We ran HSE06 on r2SCAN geometries on an O atom (bonded to 1 In, 1 Ga and 1 Zn; 3.52 Å from the defect) at an O vacancy (charge +2; the missing O was bonded to 2 In, 1 Ga and 1 Zn; nearest metals Ga at 2.2 Å, In at 2.3 Å, In at 2.6 Å, Zn at 3.7 Å and Zn at 3.7 Å) in a-InGaZnO4 at a low density of 5.53 g/cm³ (remark: such values missed their lab check; a learned potential made the glass; includes a lasting rearrangement of the glass) and found that its quadrupole coupling C_Q of ¹⁷O is -5.37 MHz.